First-principles data

crystal & symmetry & case & functional & remark & result \\
\hline
amorphous InGaZnO_x (In/Ga/Zn molar ratio 2/1/1) & - & O atom (neighbours Zn at 1.90 Å (which has 3 O), In at 2.11 Å (6 O), In at 2.16 Å (3 O); 2.75 Å from the defect) at an O vacancy with one H 2.3 Å away (charge -1; as H on metal; the missing O was bonded to 1 In, 1 Ga and 1 Zn; the metals nearest to the vacant site are Ga at 1.6 Å, In at 1.8 Å, Zn at 2.6 Å, Zn at 2.9 Å and Ga at 3.4 Å) & HSE06 ΔSCF on r2SCAN geometries & not checked against measurements; a learned potential made the glass; metals trap two of the electrons, and in HSE06 such forms are almost never as stable as charge +1; without the cell's charged background, about 0.2 eV higher per unit of positive charge & O 1s core-level binding energy shift relative to the O average in the defect-free film -0.99 eV \\
bare Rh(111) slab & - & O atom (in C4CrO4; bonded to C, and to Rh of the surface; one of 2 alike) of reacted Cr(CO)6 (split into C4CrO4 (on Rh) and 2 × CO (on Rh)), surface coverage 1.01 nm⁻² & PBEsol ΔSCF on r2SCAN+rVV10 geometries & not checked against measurements; other products may be lower & BE(O 1s) + Φ(adsorbate-free surface) − BE(O 1s, O bonded to C in Cr(CO)6 gas) -3.49 eV \\
amorphous Al2O3 on amorphous InGaZnO4 & - & O atom (bonded to 3 Al at 1.74 to 1.90 Å; 2.5 Å from the defect's centre; 5.1 Å into the amorphous Al2O3 from the interface) at an O vacancy (charge 0; 5.1 Å into the amorphous Al2O3 from the interface) in a stack & PBEsol ΔSCF on HSE06 geometries & atoms' shifts narrowly missed their lab check; one small model of the interface & core-level shift (CLS) of O 1s from its mean binding energy inside the pristine (defect-free) amorphous Al2O3 -0.54 eV; ΔE_init(O 1s) relative to the mean binding energy inside defect-free a-Al2O3 -0.28 eV; final-state shift ΔEFS(O 1s) vs. the mean line inside a-Al2O3 without the defect -0.26 eV \\
a-Ga-Zn-O (cation ratio Ga:Zn = 1:5) & - & O atom (neighbours Zn at 1.92 Å (which has 4 O), Zn at 1.92 Å (3 O), Zn at 1.99 Å (4 O), Zn at 2.08 Å (4 O)), defect-free, melt-quenched sample 5 & r2SCAN ΔSCF & not checked against measurements; a learned potential made the glass & O 1s core-level binding energy shift relative to the O average in the defect-free film -0.47 eV \\
amorphous In-Ga-Zn oxide (In:Ga:Zn = 1:4:1) & - & O atom (neighbours Ga at 1.87 Å (which has 4 O), Ga at 1.87 Å (4 O), Ga at 1.88 Å (5 O); 3.82 Å from the defect) at an O vacancy holding one H (charge +1; as H on metal; the missing O was bonded to 1 In and 2 Ga; nearest metals Ga at 2.0 Å, In at 2.1 Å, Ga at 2.2 Å, Ga at 3.1 Å and In at 3.6 Å) & LAK ΔSCF on r2SCAN geometries & not checked against measurements; a learned potential made the glass; without the cell's charged background, about 0.2 eV higher per unit of positive charge & O 1s core-level binding energy shift relative to the O average in the defect-free film 0.49 eV \\
pristine anatase TiO2(101) & - & O atom (bonded to H and C, and to Ti of the surface) of intact adsorbed EtOH, surface coverage 0.86 nm⁻² & r2SCAN ΔSCF on r2SCAN+rVV10 geometries & not checked against measurements & O 1s core-level shift relative to O bonded to H and C in gaseous EtOH 0.09 eV; initial-state part of the O 1s shift (relative to O bonded to H and C in gaseous EtOH) 2.03 eV; final-state (screening) part of the O 1s shift (relative to O bonded to H and C in gaseous EtOH) -1.94 eV \\
magnesium monoxide & - & defect pair of a H interstitial and Ga on the Mg site, charge 0, atom: O with 5 Mg at 1.92 to 2.18 Å, 2.0 Å from the defect & HSE06 ΔSCF on r2SCAN geometries & such values missed their lab check & O 1s core-electron binding energy shift (ΔCEBE) relative to the pristine lattice -1.02 eV \\
tetragonal SrTiO3 & I4/mcm & Na on Sr's site next to interstitial H, charge 0, atom: O with 1 H at 0.97 Å, 2 Ti at 2.11 Å and 3 Sr at 2.75 to 3.08 Å, 1.0 Å from the defect & r2SCAN ΔSCF & such values missed their lab check & O 1s XPS chemical shift vs. the equivalent site in the defect-free crystal 2.25 eV; ΔEB(O 1s) relative to the perfect-crystal O site average 2.24 eV; initial-state O 1s binding-energy shift with respect to the corresponding site in the pristine crystal 1.22 eV; ΔEB(O 1s) due to final-state effects (vs. the same site in the pristine host) 1.03 eV \\
orthorhombic Hf0.5Zr0.5O2 film between (001)-oriented tungsten electrodes, with 6.0 extra oxygen atoms per square nanometer & - & O atom (bonded to 3 W at 2.08 to 2.29 Å and 1 Zr at 2.22 Å; 1.4 Å from the defect's centre; 0.3 Å outside the electrode's outer plane that the polarization points towards) at a W vacancy (in the electrode's outer plane that the polarization points towards) in a stack & LAK ΔSCF on r2SCAN geometries & atoms' shifts narrowly missed their lab check; one small model of the interface; the stack has a lower, rebuilt form; includes a wider rearrangement of the stack; atoms move off their sites; the shift's zero is unsure by a few tenths of an eV & O 1s CLS referenced to the mean line 3 to 5.5 Å from the electrode in the orthorhombic Hf0.5Zr0.5O2 without the defect -0.40 eV \\
a-In-Ga-O (cation ratio In:Ga = 1:2) & - & O atom (neighbours Ga at 1.82 Å (which has 4 O), Ga at 1.96 Å (3 O), In at 2.10 Å (5 O); 2.35 Å from the defect) at an O vacancy (charge 0; the missing O was bonded to 1 In and 2 Ga; nearest metals Ga at 1.5 Å, In at 1.9 Å, Ga at 2.4 Å, In at 3.2 Å and Ga at 3.6 Å) & r2SCAN ΔSCF & not checked against measurements; a learned potential made the glass & O 1s core-level binding energy shift relative to the O average in the defect-free film 0.43 eV \\
bare Mo(110) slab & - & O atom (bonded to N, and to Mo of the surface) of intact adsorbed Co(CO)3(NO), surface coverage 0.89 nm⁻² & r2SCAN ΔSCF on r2SCAN+rVV10 geometries & not checked against measurements & BE(O 1s) + Φ(adsorbate-free surface) − BE(O 1s, O bonded to N in Co(CO)3(NO) gas) -5.10 eV; O 1s BE shift, initial-state part (adsorbate-free surface WF added, reference: O bonded to N in gas-phase Co(CO)3(NO)) -2.24 eV; O 1s BE shift due to final-state effects, referenced to O bound to N in Co(CO)3(NO) vapor (WF of the adsorbate-free surface added to the BE) -2.86 eV \\
a-Ga-Zn-O (cation ratio Ga:Zn = 1:2) & - & O atom (of a hydroxyl; neighbours Ga at 1.89 Å (which has 4 O), Zn at 2.03 Å (4 O); H at 0.969 Å; 0.97 Å from the defect) at interstitial H (charge -1; as a hydroxyl; nearest metals Ga at 2.5 Å, Zn at 2.6 Å, Ga at 2.7 Å, Zn at 2.7 Å and Zn at 2.7 Å) & r2SCAN ΔSCF & a learned potential made the glass; metals trap two of the electrons, and in HSE06 such forms are almost never as stable as charge +1; without the cell's charged background, about 0.2 eV higher per unit of positive charge & O 1s core-level binding energy shift relative to the O average in the defect-free film 1.43 eV \\
amorphous InGaZnO_x (In/Ga/Zn molar ratio 2/1/3) & - & O atom (neighbours Ga at 1.85 Å (which has 3 O), Zn at 2.01 Å (4 O), In at 2.33 Å (5 O), In at 2.46 Å (6 O); 2.61 Å from the defect) at an O vacancy holding one H (charge -1; as H on metal; the missing O was bonded to 1 Ga and 3 Zn; nearest metals Ga at 1.8 Å, Zn at 1.9 Å, Zn at 2.5 Å, Zn at 2.9 Å and Zn at 3.3 Å) & HSE06 ΔSCF on r2SCAN geometries & not checked against measurements; a learned potential made the glass; it may ionize in a larger cell; metals trap two of the electrons, and in HSE06 such forms are almost never as stable as charge +1; without the cell's charged background, about 0.2 eV higher per unit of positive charge & O 1s core-level binding energy shift relative to the O average in the defect-free film 0.27 eV \\
amorphous Al2O3 on an amorphous SiO2 substrate & - & O atom (bonded to 1 Si at 1.63 Å and 2 Al at 1.84 to 2.15 Å; 2.7 Å from the defect's centre; 0.3 Å into the amorphous SiO2 from the interface) at an O vacancy with added 2 H (charge 0; 1.3 Å into the amorphous Al2O3 from the interface) in a stack & HSE06 ΔSCF & atoms' shifts narrowly missed their lab check; one small model of the interface; includes this model's interface dipole & core-level shift (CLS) of O 1s from its mean binding energy inside the pristine (defect-free) amorphous Al2O3 0.02 eV \\
hydroxylated α-Al2O3(0001) termination with 15.3 μ-OH/nm² & - & O atom (in a molecule with no bond to the surface; bonded to H and C; accepting an H bond from O, donating an H bond to O) of intact adsorbed 2,2,6,6-tetramethyl-3,5-heptanedione (enol), surface coverage 0.73 nm⁻² & HSE06 ΔSCF on r2SCAN+rVV10 geometries & not checked against measurements & core-level O 1s binding-energy shift (relative to O bonded to H and C in gaseous Hthd) -0.21 eV \\
amorphous InGaZnO4 & - & O atom (neighbours Ga at 1.85 Å (which has 3 O), Ga at 1.86 Å (6 O), Zn at 1.99 Å (4 O); 3.16 Å from the defect) at an O vacancy holding one H (charge -1; as H on metal; the missing O was bonded to 2 Ga and 1 Zn; nearest metals Ga at 1.5 Å, Ga at 1.5 Å, Zn at 2.0 Å, Zn at 3.8 Å and In at 3.8 Å) & HSE06 ΔSCF on r2SCAN geometries & not checked against measurements; a learned potential made the glass; metals trap two of the electrons, and in HSE06 such forms are almost never as stable as charge +1; without the cell's charged background, about 0.2 eV higher per unit of positive charge & O 1s core-level binding energy shift relative to the O average in the defect-free film -0.39 eV \\
amorphous Ga-Zn oxide (Ga:Zn = 5:1) & - & O atom (neighbours Ga at 1.85 Å (which has 4 O), Ga at 1.94 Å (5 O), Zn at 2.08 Å (4 O); 2.45 Å from the defect) at interstitial H (charge -1; as H on metal; nearest metals Ga at 1.6 Å, Zn at 1.9 Å, Ga at 3.0 Å, Ga at 3.2 Å and Ga at 3.2 Å) & LAK ΔSCF on r2SCAN geometries & not checked against measurements; a learned potential made the glass; usually not the lowest form at this charge; without the cell's charged background, about 0.2 eV higher per unit of positive charge & O 1s core-level binding energy shift relative to the O average in the defect-free film -0.67 eV \\
a-In-Zn-O (cation ratio In:Zn = 1:2) & - & O atom (of a hydroxyl; neighbours Zn at 2.07 Å (which has 4 O), In at 2.17 Å (5 O), Zn at 2.21 Å (4 O); H at 0.974 Å; 0.97 Å from the defect) at an O vacancy holding two H (charge +2; as one H on metal and a hydroxyl; the missing O was bonded to 2 In and 2 Zn; nearest metals In at 2.1 Å, Zn at 2.1 Å, Zn at 2.4 Å, In at 2.8 Å and Zn at 3.0 Å) & r2SCAN ΔSCF & a learned potential made the glass; without the cell's charged background, about 0.2 eV higher per unit of positive charge & O 1s core-level binding energy shift relative to the O average in the defect-free film 1.81 eV \\
amorphous HfO2 on an amorphous Al2O3 substrate & - & O atom (bonded to 3 Al at 1.78 to 1.91 Å; 5.5 Å into the amorphous Al2O3 from the interface) in a stack & HSE06 ΔSCF & atoms' shifts narrowly missed their lab check; one small model of the interface & O 1s binding energy shift relative to the average inside the amorphous Al2O3 0.09 eV \\
pristine (10-10)-oriented slab of wurtzite-phase ZnO & - & O atom (bonded to C, and to Zn of the surface) of intact adsorbed HCOOH, surface coverage 0.75 nm⁻² & PBEsol ΔSCF on r2SCAN+rVV10 geometries & not checked against measurements; at best metastable, as a reacted form is lower & O 1s BE shift (reference: O attached to C in HCOOH vapor) -2.77 eV \\
β-Si3N4 (0001) facet functionalized with NH2 at 6.0/nm² and NH at 6.0/nm² & - & O atom (in a molecule with no bond to the surface; bonded to C; accepting an H bond from N, accepting an H bond from O) of intact adsorbed 2,2,6,6-tetramethyl-3,5-heptanedione (enol), surface coverage 0.67 nm⁻² & PBEsol ΔSCF on r2SCAN+rVV10 geometries & not checked against measurements; less sure, as electrons probably drifted into a level that the hole pulls down & core-level O 1s binding-energy shift (relative to O bonded to C in gaseous Hthd) -0.69 eV \\
a-In-Zn-O (cation ratio In:Zn = 5:1) & - & O atom (neighbours In at 2.04 Å (which has 5 O), In at 2.12 Å (5 O), In at 2.27 Å (6 O), Zn at 2.35 Å (5 O); 2.58 Å from the defect) at an O vacancy (charge +2; the missing O was bonded to 3 In and 1 Zn; nearest metals Zn at 2.1 Å, In at 2.4 Å, In at 2.5 Å, In at 2.6 Å and In at 3.1 Å) & r2SCAN ΔSCF & not checked against measurements; a learned potential made the glass; without the cell's charged background, about 0.2 eV higher per unit of positive charge & O 1s core-level binding energy shift relative to the O average in the defect-free film 0.08 eV \\
hydroxylated hexagonal La2O3(0001), with 10.0 OH per nm² & - & surface O atom (bonded to O and 3 La; 2.7 Å below the adsorbate-free surface's top heavy atom) beside reacted XeF2 (split into Xe (with no bond to the surface) and 2 × F (on La)), coverage 0.83 per nm² & r2SCAN ΔSCF on r2SCAN+rVV10 geometries & its lab check passed, but had no case like this; one of several forms of this termination; the surface is metastable, as it has a lower form; the substrate's O line converged slowly; other products may be lower; a little less sure, as it converged slowly & O 1s CLS relative to the substrate component 2.91 eV; final-state term of ΔEB(O 1s) relative to the substrate peak 0.45 eV \\
SiO2/GaN system (polar GaN orientations) & - & O atom (bonded to 2 Si at 1.61 Å with an angle of 173°; 3.1 Å from the defect's centre; 2.5 Å into the amorphous SiO2 from the interface at the Ga face (0001) of GaN) at a Ga dangling bond (backed by three N) with added F (charge 0; at the interface at the Ga face (0001) of GaN) in a stack & HSE06 ΔSCF & atoms' shifts narrowly missed their lab check; one small model of the interface & O 1s BE shift vs. the same atom without the defect -0.15 eV \\
amorphous HfO2 on amorphous InGaZnO4 & - & O atom (bonded to 1 Ga at 1.79 Å, 1 Zn at 1.95 Å and 1 In at 2.23 Å; 2.7 Å from the defect's centre; 5.0 Å into the amorphous InGaZnO4 from the interface) at an O vacancy (charge +2; 6.3 Å into the amorphous InGaZnO4 from the interface) in a stack & HSE06 ΔSCF & atoms' shifts narrowly missed their lab check; one small model of the interface; includes a wider rearrangement of the stack; atoms move off their sites & O 1s BE shift vs. the same atom without the defect 0.21 eV \\
monoclinic zirconium oxide & - & defect pair of a missing O atom and Hf on the Zr site, charge 0, on the O site with 4 Zr at 2.15 to 2.27 Å, atom: O with 1 Hf at 2.11 Å and 3 Zr at 2.15 to 2.32 Å, 2.1 Å from the defect & PBEsol ΔSCF on r2SCAN geometries & such values missed their lab check & O 1s XPS chemical shift vs. the equivalent site in the defect-free crystal 0.02 eV; ΔEB(O 1s) relative to the perfect-crystal O site average 0.25 eV \\
amorphous Al2O3 on an amorphous InGa3Zn2O8 substrate & - & O atom (bonded to 3 Al at 1.77 to 1.85 Å; 3.2 Å from the defect's centre; 3.5 Å into the amorphous Al2O3 from the interface) at an O vacancy (charge +2; 1.2 Å into the amorphous Al2O3 from the interface) in a stack & PBEsol ΔSCF on HSE06 geometries & atoms' shifts narrowly missed their lab check; one small model of the interface; includes a wider rearrangement of the stack; atoms move off their sites & O 1s BE shift vs. the same atom without the defect 1.01 eV; initial-state component of the O 1s CLS vs. the same atom in the defect-free cell 0.95 eV; contribution of final-state screening to the oxygen 1s XPS shift compared with the same atom without the defect 0.06 eV \\
a-In-Ga-O (cation ratio In:Ga = 1:1) & - & O atom (neighbours In at 2.15 Å (which has 5 O), In at 2.15 Å (6 O), In at 2.15 Å (5 O)), defect-free, melt-quenched sample 6 & r2SCAN ΔSCF & not checked against measurements; a learned potential made the glass & O 1s core-level binding energy shift relative to the O average in the defect-free film -0.35 eV \\
bilayer model 2 of a-SiO2 on top of a-InGaZnO4 & - & O atom (bonded to 2 Si at 1.61 to 1.62 Å with an angle of 138°; 3.1 Å from the defect's centre; 2.3 Å into the amorphous SiO2 from the interface) at an O vacancy with added F (charge +1; 0.5 Å into the amorphous SiO2 from the interface) in a stack & r2SCAN ΔSCF on HSE06 geometries & atoms' shifts narrowly missed their lab check; one small model of the interface; includes a wider rearrangement of the stack & O 1s BE shift vs. the same atom without the defect -0.42 eV \\
amorphous In-Ga-Zn oxide (In:Ga:Zn = 1:1:4) & - & O atom (of those within 4 Å) whose 1s level changes most at an O vacancy holding one H (charge +1) & LAK ΔSCF on r2SCAN geometries & not checked against measurements; a learned potential made the glass; without the cell's charged background, about 0.2 eV higher per unit of positive charge; some sites include a lasting rearrangement of the glass & O 1s BE shift vs. the defect-free film's O mean (average of 18 sites) 0.29 eV; O 1s core-level binding energy shift relative to the O average in the defect-free film (minimum over 18 sites) -0.81 eV; O 1s binding energy minus its mean over O atoms in the defect-free film, highest of 18 sites 0.92 eV; O 1s core-level binding energy shift relative to the O average in the defect-free film, averaged over the 4 sites bonded to 1 Ga and 3 Zn 0.25 eV; O 1s core-level binding energy shift relative to the O average in the defect-free film, averaged over the 4 sites bonded to 2 In and 2 Zn 0.58 eV \\
amorphous ZrO2 on an amorphous SiO2 substrate & - & O atom (bonded to 2 Zr at 1.90 to 2.00 Å with an angle of 120°; 2.4 Å from the defect's centre; 0.2 Å into the amorphous SiO2 from the interface) at interstitial H (charge -1; 2.5 Å into the amorphous SiO2 from the interface) in a stack & HSE06 ΔSCF & atoms' shifts narrowly missed their lab check; one small model of the interface; includes this model's interface dipole & core-level shift (CLS) of O 1s from its mean binding energy inside the pristine (defect-free) amorphous ZrO2 -1.08 eV \\
amorphous HfO2 on an amorphous SiO2 substrate & - & O atom (bonded to 1 Si at 1.59 Å and 1 Hf at 2.08 Å with an angle of 131°; 2.5 Å from the defect's centre; 0.5 Å into the amorphous SiO2 from the interface) at interstitial H (charge -1; 0.4 Å into the amorphous SiO2 from the interface) in a stack & HSE06 ΔSCF & atoms' shifts narrowly missed their lab check; one small model of the interface; includes a wider rearrangement of the stack; includes this model's interface dipole & core-level shift (CLS) of O 1s from its mean binding energy inside the pristine (defect-free) amorphous HfO2 -0.05 eV \\